Computed values

- Sr2ThHfP4 in P2/m: r²SCAN+rVV10 formation energy per atom -1.48 eV atom⁻¹
- CaPbVCl6 in P-31c: r²SCAN+U+rVV10 unsigned on-site spin magnetic moment (V, w/ SOC) 2.49 Bohr magnetons
- tetragonal NaTlGa2Te4 in I422: r²SCAN shifted to the HSE06 gap + SOC static index of refraction (electronic only) 3.21, high-frequency dielectric constant ε∞ 10.3, real part of the complex refractive index at 589 nm 4.11, optical anisotropy Δn in the long-wavelength limit 0.213, birefringence at a wavelength of 589 nm 0.350, direct absorption onset at α = 1 μm⁻¹ 1.55 eV
- monoclinic C2H9N2O5PTi in P2_1/c: r²SCAN+U+rVV10 mean atoms-in-molecules (AIM) charge on N -1.17 e, mean atoms-in-molecules (AIM) charge on H 0.29 e, mean atoms-in-molecules (AIM) charge on Ti 2.41 e, mean atoms-in-molecules (AIM) charge on C 0.33 e, mean atoms-in-molecules (AIM) charge on P 3.88 e, mean atoms-in-molecules (AIM) charge on O -1.44 e
- Ca2Pd3CuGe4 in P-4m2: r²SCAN occupation n_4d per Pd atom 9.3, barycentre of the filled part of the Pd 4d band referenced to the Fermi energy -3.75 eV, occupation n_3d per Cu atom 9.7, barycentre of the filled part of the Cu 3d band referenced to the Fermi energy -3.28 eV, occupation n_4s per Ge atom 1.5, barycentre of the filled part of the Ge 4s band referenced to the Fermi energy -8.76 eV
- Ba2In2Bi2Sb in C2/m: r²SCAN+rVV10 antimony 5p density of states at the Fermi energy per eV per antimony atom 0.18
- monoclinic TaOI2 in C2/m: r²SCAN+rVV10 shifted to the HSE06 gap static index of refraction (electronic only) 2.55, high-frequency dielectric constant ε∞ 6.52, real part of the complex refractive index at 589 nm 2.88, optical anisotropy Δn in the long-wavelength limit 0.365, birefringence at a wavelength of 589 nm 0.577, direct absorption onset at α = 1 μm⁻¹ 2.19 eV
- C14H9F3N4O in P-1: r²SCAN+rVV10 electric field gradient Vzz at O -12.6 ×10²¹ V/m², oxygen electric field gradient (EFG) asymmetry parameter 0.72, magnitude of the O quadrupole coupling constant 7.82 MHz, highest-frequency O NQR line 2.17 MHz
- In2USnBr8 in P-1: r²SCAN+U shifted to the HSE06 gap n(589 nm) at 34° from the a axis 2.06, refractive index for 589 nm light polarised parallel to the c-axis 2.23, n (λ = 589 nm, E at 43° to b) 2.40
- monoclinic C4H16CaCl2N8O4 in P2_1/c: r²SCAN+rVV10 hole effective mass mh* at 12° to the [101] axis 4.0 m₀, hole effective mass mh* at 8° to the [10−1] axis 8.1 m₀, m*h,b 19 m₀
- tetragonal HfZr2Bi in I-4: r²SCAN nearest-neighbour bond length d(Hf–Bi) 2.94 Å, nearest-neighbour bond length d(Zr–Bi) 2.98 Å
- tetragonal MgRhPt6 in P4/mmm: r²SCAN electric field gradient Vzz at Mg -0.19 ×10²¹ V/m², magnesium electric field gradient (EFG) asymmetry parameter 0.00, magnitude of the Mg quadrupole coupling constant 0.935 MHz, highest-frequency Mg NQR line 0.280 MHz, electric field gradient Vzz at Rh 4.16 ×10²¹ V/m², rhodium electric field gradient (EFG) asymmetry parameter 0.00
- monoclinic K3SnSe3 in P2_1/c: r²SCAN+rVV10 occupation n_3p per K atom 6.0, barycentre of the filled part of the K 3p band referenced to the valence band edge Ev -13.55 eV, occupation n_5s per Sn atom 1.3, barycentre of the filled part of the Sn 5s band referenced to the valence band edge Ev -7.51 eV, occupation n_5p per Sn atom 2.3, occupation n_4p per Se atom 5.0
- orthorhombic TiZn4 in Imma: r²SCAN lightness (L*) 75, a* value 1, b* 7, C*ab 7
- triclinic C12H13N3S in P-1: r²SCAN+rVV10 me* 6.40 m₀
- triclinic Sr2Co(SeO3)3 in P-1: r²SCAN+U DOS effective mass md* of the conduction band 9.4 m₀, conduction band effective density of states Nc at room temperature 7.2e+20 cm⁻³, E(next same-spin CB) − E(lowest CB) 0.07 eV, effective mass (holes) 21 m₀, density of states effective mass of holes 7.7 m₀, 300 K effective density of valence-band states NV 5.4e+20 cm⁻³
- Ba2Pt4SnSb3 in P-4m2: r²SCAN unscreened Drude plasma energy 4.21 eV, minimum principal-axis bare plasma energy ħω_p,min 2.60 eV, lowest plasmon energy 12.20 eV, localised surface plasmon Q factor (−ε1/ε2) for 633 nm light 0.23, αs (opaque sample) 44 %, visible light transmittance of a 10 nm film 37 %
- K2MgZnF6 in P4/mmm: r²SCAN + SOC energy separation of the spin-split valence bands 0.00 meV, valence-band spin-splitting coefficient α 0.00 eV Å, spin splitting of the conduction band 0.00 meV, coefficient α of the linear-in-k spin splitting in the conduction band 0.00 eV Å
- orthorhombic Ti6CrGa5 in Immm: r²SCAN ρλ product along the least favorable axis 35.8 ×10⁻¹⁶ Ω m², spin polarization of the current 15 %
- tetragonal CrFePd6 in P4/mmm: r²SCAN K0 173 GPa
- rhombohedral Mg4PdAu3 in R-3m: r²SCAN mean atoms-in-molecules (AIM) charge on Mg 1.61 e, mean atoms-in-molecules (AIM) charge on Pd -1.37 e, mean atoms-in-molecules (AIM) charge on Au -1.69 e
- rhombohedral Sc4Cu2AgZn in R-3m: r²SCAN volume 18.1 A^3/atom
- rhombohedral NaBi2MnO6 in R3: r²SCAN+U saturation magnetization 0.18 T
- tetragonal Ca2NiAuN in P4/mmm: r²SCAN plasma frequency 3.56 eV, root-mean-square Fermi velocity 4.96 ×10⁵ m/s, product of electrical resistivity ρ and carrier mean free path λ 20.5 ×10⁻¹⁶ Ω m², lowest free-carrier plasma energy 2.68 eV, Drude plasma energy (maximum over directions) 4.86 eV, ρλ product along the best axis 12.2 ×10⁻¹⁶ Ω m²